When CaMnIrP₂ (I-4m2) is calculated with PBEsol, the formation energy is -0.87 eV per atom.
When Ga₂InBi₃ (P-3m1) is calculated with PBEsol (remark: doubtful: the k-mesh, or the interpolation on it, may be too coarse), the density of states within about 0.2 eV of the Fermi level is 0.527 states/eV per atom.
When VRuSi (F-43m) is calculated with PBE, the formation energy is -0.25 eV per atom.
When Al₄PNS₃ (P-6m2) is calculated with PET-OMAD-S (machine-learned potential), the volume is 16.7 Å³ per atom.